First-principles data

crystal, symmetry, case, theory, remark, result
S on C's site with added H near the SiO2/4H-SiC(11-20) interface, -, 2.2 Å into the 4H-SiC from interface 1, HSE06, one site in one model; includes a wider rearrangement of the stack; not checked against measurements, "binding energy (positive if bound) relative to interstitial H 6.8 Å into the 4H-SiC, Fermi level at the VBM of 4H-SiC 1.26 eV"
a-SiO2 (4.1 OH/nm²), -, "band of the symmetric Si-O stretch of OH bonded to Si (one mode per cell) at the reacting site before the step O-H* + (O)2Hf(NEtMe)2* → (O)3Hf(NEtMe)* + HNEtMe (earlier: Hf(NEtMe)4 binds at O-H and loses NEtMe as HNEtMe, then the grafted group loses NEtMe as HNEtMe to another O-H), slab model with a cell area of 1.5 nm²", PBEsol, "not checked against measurements; one small patch, and a learned potential made the glass", "infrared intensity I⊥ (per cell, field perpendicular to the surface plane) 24 km/mol"
gas-phase formation of RhH(CO)2 and GeH3CH2CHCH2 from Rh(CH2CHCH2)(CO)2 and GeH4 via ligand exchange, -, -, ωB97X-D3(BJ), -, "entropy change at 298 K and 1 bar from the separated reactants to the singlet activated complex of step 1 of 2 -150.2 J/(mol K); ZPE correction to the TS enthalpy relative to the isolated reactants (singlet surface, step 1 of 2) 5.8 kJ/mol"
the first intermediate in the aqueous cleavage of the Si-Ge bond of SiF3-Ge(SiH3)3 (a cluster model of SiGe) by HF, -, "3 further explicit waters, etchant at 1 mol/L, associative path; at this point: adduct", ωB97M-V/SMD//B3LYP-D4, -, WBI of the Si–Ge bond to the leaving group 0.86; intrinsic atomic orbital (IAO) charge on the Si center 1.75 e; leaving-germanium IAO charge -0.39 e
wurtzite AlN, P63mc, "Hf on Al's site next to Ti on Al's site, in its lowest form at each charge", DD-r2SCAN, not checked against measurements, "lowest principal value of the force dipole tensor at defect charge q = 0 (positive when it dilates the crystal) 15.2 eV; intermediate principal elastic dipole component, charge 0 (sign convention: positive = expansive) 18.5 eV; largest eigenvalue of the defect force-dipole tensor at charge 0 (positive when the defect expands the lattice) 26.1 eV"
Cl substituting for Si at the metastable form of the coincidence interface of C54 TiSi2(001) with N-terminated TiN(111), -, "substituting for Si 2.9 Å from the interface plane, one solute atom per 1.38 nm², matched at 7:19 surface cells, rotated by 4.2°, TiN strained by -3.1% and -3.6%, with a the shortest axis and c the longest", r2SCAN, "not checked against measurements; an idealized interface, with no sites tried inside the TiN; the clean interface may be only metastable", segregation energy relative to a substitutional site in bulk TiSi2 (negative = favorable segregation) -1.21 eV
"amino-functionalized (001) facet of monoclinic-phase HfO2, carrying 3.8 NH2 bridges and 3.8 OH bridges per nm²", -, "N atom (bonded to 2 C, and to Hf of the surface) of intact adsorbed pyridine, coverage = 0.95/nm2", r2SCAN ΔSCF on r2SCAN+rVV10 geometries, "its lab check passed, but had no case like this; the surface is metastable, as it has a lower form", binding energy Eb of the nitrogen 1s level with respect to the vacuum level of the surface without adsorbates (calibrated to one measured line) 404.44 eV
polar Pca2₁ phase of Hf0.5Zr0.5O2 with 3.12 cat.% Zn and 3.12 cat.% W, -, "zero pressure, one Hf15Zr15ZnWO64 SQS", r2SCAN+rVV10, -, volume per cation 33.38 Å3; mean polar shift of the anions from ideal fluorite positions 0.281 Å
one He atom on free-standing monolayer 1H-MoS2 with a vacancy of one Mo and three of its S neighbours (cut from the upper face), -, -, RPBE-D3(0) on r2SCAN+rVV10 geometries, "r2SCAN+rVV10 missed its lab check on the few such cases measured; the defect has reconstructed, with an atom moved to another site", "upper-side physisorption binding energy, negative if binding is favourable -0.028 eV"
hydrogen-terminated diamond (111) surface with one H on each surface C, -, "gain peak (mostly the rock of CH3 bonded to N; the 3rd highest in wavenumber of 3 such) in the infrared difference spectrum (after less before, reacting groups only, field normal to the surface, 20 cm-1 line width) of the step C-H* + Hf(NMe2)4 → C-Hf(NMe2)3* + HNMe2, slab model with a cell area of 0.9 nm²", r2SCAN+rVV10, not checked against measurements; the product may have lower forms, "IR intensity gain per cell, expressed as a single line of equal peak height 1.3 km/mol"
a-InGaZnO (In:Ga:Zn = 10:1:1), -, "O atom (bonded to 3 In; 3.26 Å from the defect) at an O vacancy holding one H (charge +1; as H on metal; the missing O was bonded to 4 In; nearest metals In at 2.1 Å, In at 2.1 Å, In at 2.5 Å, In at 2.9 Å and Zn at 3.7 Å)", LAK on r2SCAN geometries, such values missed their lab check; a learned potential made the glass, ¹⁷O quadrupole coupling C_Q (eQV_zz/h) 4.14 MHz
dissociation of adsorbed SiH3N(CH3)2 into adsorbed N(CH3)2 and SiH3 on the Si-terminated CoSi2(111) surface precovered with 16.1 silicon atoms per nm², -, periodic surface cell of 1.12 square nanometres, r2SCAN+rVV10//rev-vdW-DF2, the same calculation in rev-vdW-DF2 missed its lab check on clean surfaces' barriers, "intrinsic activation energy of the surface step, from the adsorbed reactant 0.43 eV; ETS − E(gas-phase reactant) -0.57 eV"